DFT results

At the scalar-relativistic MP2 level, an isolated pair of neutral Kr and Hg atoms (lowest electronic state found, relative to the separate atoms) (remark: not checked against measurements) shows a potential energy of interaction with the atoms 3 Å apart of 0.206 eV, a potential energy of interaction with the atoms 3.25 Å apart of 0.056 eV and a potential energy of interaction with the atoms 3.5 Å apart of -0.006 eV.
At the scalar-relativistic LDA level, a free pair of neutral lithium and calcium atoms (lowest potential curve found, separated-atom asymptote set to zero) (remark: not checked against measurements) shows a potential energy of interaction with the atoms 1.3 Å apart of 7.970 eV, a potential energy of interaction with the atoms 1.4 Å apart of 5.826 eV, a potential energy of interaction with the atoms 1.5 Å apart of 4.413 eV, a potential energy of interaction with the atoms 1.6 Å apart of 3.444 eV, a potential energy of interaction with the atoms 1.8 Å apart of 2.177 eV and a potential energy of interaction with the atoms 2 Å apart of 1.322 eV.
At the scalar-relativistic CCSD(T) level, an isolated pair of neutral Ru and Sn atoms (lowest electronic state found, relative to the separate atoms) (remark: not checked against measurements) shows a potential energy of interaction with the atoms 1.6 Å apart of 16.78 eV, a potential energy of interaction with the atoms 1.8 Å apart of 4.736 eV and a potential energy of interaction with the atoms 2 Å apart of -0.471 eV.
At the scalar-relativistic Hartree-Fock level, an isolated pair of neutral Ge and Cd atoms (lowest electronic state found, relative to the separate atoms) (remark: not checked against measurements) shows a potential energy of interaction with the atoms 1.4 Å apart of 30.10 eV, a potential energy of interaction with the atoms 1.5 Å apart of 20.05 eV, a potential energy of interaction with the atoms 1.6 Å apart of 13.46 eV, a potential energy of interaction with the atoms 1.8 Å apart of 6.037 eV, a potential energy of interaction with the atoms 2 Å apart of 2.525 eV and a potential energy of interaction with the atoms 2.2 Å apart of 0.855 eV.
At the scalar-relativistic PBE0 level, a free pair of neutral beryllium and silver atoms (lowest potential curve found, separated-atom asymptote set to zero) (remark: not checked against measurements) shows a potential energy of interaction with the atoms 0.4 Å apart of 757.5 eV, a potential energy of interaction with the atoms 0.45 Å apart of 549.0 eV, a potential energy of interaction with the atoms 0.5 Å apart of 409.1 eV, a potential energy of interaction with the atoms 0.6 Å apart of 241.3 eV, a potential energy of interaction with the atoms 0.7 Å apart of 147.2 eV and a potential energy of interaction with the atoms 0.8 Å apart of 89.13 eV.
At the scalar-relativistic CCSD(T) level, a free pair of neutral scandium and tantalum atoms (lowest potential curve found, separated-atom asymptote set to zero) (remark: not checked against measurements; lacks spin-orbit coupling, which matters here) shows a potential energy of interaction with the atoms 1.6 Å apart of 6.395 eV, a potential energy of interaction with the atoms 1.8 Å apart of 1.234 eV and a potential energy of interaction with the atoms 2.2 Å apart of -0.746 eV.
At the scalar-relativistic LDA level, a free pair of neutral germanium and lutetium atoms (lowest potential curve found, separated-atom asymptote set to zero) (remark: not checked against measurements) shows a potential energy of interaction with the atoms 0.8 Å apart of 452.5 eV, a potential energy of interaction with the atoms 0.9 Å apart of 273.9 eV, a potential energy of interaction with the atoms 1 Å apart of 170.7 eV, a potential energy of interaction with the atoms 1.1 Å apart of 107.5 eV, a potential energy of interaction with the atoms 1.2 Å apart of 67.79 eV and a potential energy of interaction with the atoms 1.3 Å apart of 42.79 eV.
At the scalar-relativistic MP2 level, a free pair of neutral aluminum and tantalum atoms (lowest potential curve found, separated-atom asymptote set to zero) (remark: not checked against measurements) shows a potential energy of interaction with the atoms 0.8 Å apart of 270.0 eV.
According to scalar-relativistic PBE0, a free pair of neutral selenium and cadmium atoms (lowest potential curve found, separated-atom asymptote set to zero) (remark: not checked against measurements) has a potential energy of interaction with the atoms 2.2 Å apart of -0.739 eV and a potential energy of interaction with the atoms 2.4 Å apart of -0.905 eV.
According to scalar-relativistic ωB97M-V, a free pair of neutral aluminum and gallium atoms (lowest potential curve found, separated-atom asymptote set to zero) (remark: not checked against measurements) has a potential energy of interaction with the atoms 1.1 Å apart of 42.16 eV, a potential energy of interaction with the atoms 1.2 Å apart of 28.62 eV, a potential energy of interaction with the atoms 1.3 Å apart of 19.62 eV, a potential energy of interaction with the atoms 1.4 Å apart of 13.38 eV, a potential energy of interaction with the atoms 1.5 Å apart of 8.932 eV and a potential energy of interaction with the atoms 1.6 Å apart of 5.737 eV.
At the scalar-relativistic PBE0 level, a free pair of neutral titanium and iodine atoms (lowest potential curve found, separated-atom asymptote set to zero) (remark: not checked against measurements) shows a potential energy of interaction with the atoms 0.6 Å apart of 1073.0 eV, a potential energy of interaction with the atoms 0.7 Å apart of 633.2 eV, a potential energy of interaction with the atoms 0.8 Å apart of 401.2 eV, a potential energy of interaction with the atoms 0.9 Å apart of 266.6 eV, a potential energy of interaction with the atoms 1 Å apart of 180.1 eV and a potential energy of interaction with the atoms 1.1 Å apart of 120.4 eV.
According to scalar-relativistic ωB97M-V, a free pair of neutral niobium and barium atoms (lowest potential curve found, separated-atom asymptote set to zero) (remark: not checked against measurements) has a potential energy of interaction with the atoms 1.4 Å apart of 54.36 eV, a potential energy of interaction with the atoms 1.5 Å apart of 35.61 eV, a potential energy of interaction with the atoms 1.6 Å apart of 23.10 eV, a potential energy of interaction with the atoms 1.8 Å apart of 9.059 eV, a potential energy of interaction with the atoms 2 Å apart of 2.810 eV and a potential energy of interaction with the atoms 2.2 Å apart of 0.488 eV.
At the scalar-relativistic CCSD(T) level, a free pair of neutral iron and germanium atoms (lowest potential curve found, separated-atom asymptote set to zero) (remark: not checked against measurements) shows a potential energy of interaction with the atoms 1.3 Å apart of 23.17 eV, a potential energy of interaction with the atoms 1.4 Å apart of 14.01 eV, a potential energy of interaction with the atoms 1.8 Å apart of 0.393 eV and a potential energy of interaction with the atoms 2 Å apart of -1.149 eV.
According to scalar-relativistic Hartree-Fock, a free pair of neutral neon and chromium atoms (lowest potential curve found, separated-atom asymptote set to zero) (remark: not checked against measurements) has a potential energy of interaction with the atoms 0.4 Å apart of 1018.4 eV, a potential energy of interaction with the atoms 0.45 Å apart of 716.6 eV, a potential energy of interaction with the atoms 0.5 Å apart of 513.1 eV, a potential energy of interaction with the atoms 0.6 Å apart of 280.7 eV, a potential energy of interaction with the atoms 0.7 Å apart of 168.3 eV and a potential energy of interaction with the atoms 0.8 Å apart of 109.6 eV.
According to scalar-relativistic LDA, an isolated pair of neutral Au and Tl atoms (lowest electronic state found, relative to the separate atoms) (remark: not checked against measurements; lacks spin-orbit coupling, which matters here) has a potential energy of interaction with the atoms 2 Å apart of 0.723 eV, a potential energy of interaction with the atoms 2.2 Å apart of -2.424 eV and a potential energy of interaction with the atoms 2.4 Å apart of -3.540 eV.
According to scalar-relativistic LDA, a free pair of neutral boron and tellurium atoms (lowest potential curve found, separated-atom asymptote set to zero) (remark: not checked against measurements) has a potential energy of interaction with the atoms 1 Å apart of 50.58 eV, a potential energy of interaction with the atoms 1.1 Å apart of 31.92 eV, a potential energy of interaction with the atoms 1.2 Å apart of 18.99 eV, a potential energy of interaction with the atoms 1.3 Å apart of 10.03 eV, a potential energy of interaction with the atoms 1.4 Å apart of 3.966 eV and a potential energy of interaction with the atoms 1.5 Å apart of -0.017 eV.
According to scalar-relativistic MP2, a free pair of neutral boron and sulfur atoms (lowest potential curve found, separated-atom asymptote set to zero) (remark: not checked against measurements) has a potential energy of interaction with the atoms 0.7 Å apart of 91.28 eV, a potential energy of interaction with the atoms 0.8 Å apart of 58.50 eV, a potential energy of interaction with the atoms 0.9 Å apart of 35.23 eV, a potential energy of interaction with the atoms 1 Å apart of 18.93 eV, a potential energy of interaction with the atoms 1.1 Å apart of 8.177 eV and a potential energy of interaction with the atoms 1.2 Å apart of 1.446 eV.
At the scalar-relativistic ωB97M-V level, a free pair of neutral chromium and thallium atoms (lowest potential curve found, separated-atom asymptote set to zero) (remark: not checked against measurements) shows a potential energy of interaction with the atoms 0.7 Å apart of 771.1 eV, a potential energy of interaction with the atoms 0.8 Å apart of 455.5 eV and a potential energy of interaction with the atoms 0.9 Å apart of 282.2 eV.
At the scalar-relativistic r2SCAN level, an isolated pair of neutral Ti and Hg atoms (lowest electronic state found, relative to the separate atoms) (remark: not checked against measurements; r2SCAN's free Ti atom has a configuration that isn't the lowest in CCSD(T)) shows a potential energy of interaction with the atoms 1 Å apart of 170.3 eV, a potential energy of interaction with the atoms 1.1 Å apart of 110.5 eV, a potential energy of interaction with the atoms 1.2 Å apart of 72.89 eV, a potential energy of interaction with the atoms 1.3 Å apart of 48.89 eV, a potential energy of interaction with the atoms 1.4 Å apart of 33.34 eV and a potential energy of interaction with the atoms 1.5 Å apart of 22.69 eV.
According to scalar-relativistic r2SCAN, a free pair of neutral cesium and rhenium atoms (lowest potential curve found, separated-atom asymptote set to zero) (remark: not checked against measurements; lacks spin-orbit coupling, which matters here) has a potential energy of interaction with the atoms 1.2 Å apart of 138.6 eV, a potential energy of interaction with the atoms 1.3 Å apart of 91.32 eV, a potential energy of interaction with the atoms 1.4 Å apart of 60.33 eV, a potential energy of interaction with the atoms 1.5 Å apart of 40.10 eV, a potential energy of interaction with the atoms 1.6 Å apart of 26.41 eV and a potential energy of interaction with the atoms 1.8 Å apart of 11.03 eV.
At the scalar-relativistic ωB97M-V level, an isolated pair of neutral La and Ir atoms (lowest electronic state found, relative to the separate atoms) (remark: not checked against measurements; lacks spin-orbit coupling, which matters here) shows a potential energy of interaction with the atoms 1.1 Å apart of 195.2 eV, a potential energy of interaction with the atoms 1.2 Å apart of 118.4 eV, a potential energy of interaction with the atoms 1.3 Å apart of 70.80 eV, a potential energy of interaction with the atoms 1.4 Å apart of 41.01 eV, a potential energy of interaction with the atoms 1.5 Å apart of 22.22 eV and a potential energy of interaction with the atoms 1.6 Å apart of 10.39 eV.
At the scalar-relativistic CCSD(T) level, a free pair of neutral sulfur and bismuth atoms (lowest potential curve found, separated-atom asymptote set to zero) (remark: not checked against measurements; lacks spin-orbit coupling, which matters here; less sure, as one determinant describes the pair poorly) shows a potential energy of interaction with the atoms 2.2 Å apart of -2.787 eV.
According to scalar-relativistic ωB97M-V, a free pair of neutral strontium and molybdenum atoms (lowest potential curve found, separated-atom asymptote set to zero) (remark: not checked against measurements) has a potential energy of interaction with the atoms 2.4 Å apart of 1.047 eV, a potential energy of interaction with the atoms 2.6 Å apart of 0.449 eV, a potential energy of interaction with the atoms 2.8 Å apart of -0.065 eV and a potential energy of interaction with the atoms 3 Å apart of -0.337 eV.
At the scalar-relativistic MP2 level, a free pair of neutral boron and hafnium atoms (lowest potential curve found, separated-atom asymptote set to zero) (remark: not checked against measurements; lacks spin-orbit coupling, which matters here; less sure, as one determinant describes the pair poorly) shows a potential energy of interaction with the atoms 1.2 Å apart of 13.70 eV, a potential energy of interaction with the atoms 1.3 Å apart of 8.052 eV and a potential energy of interaction with the atoms 1.6 Å apart of -0.208 eV.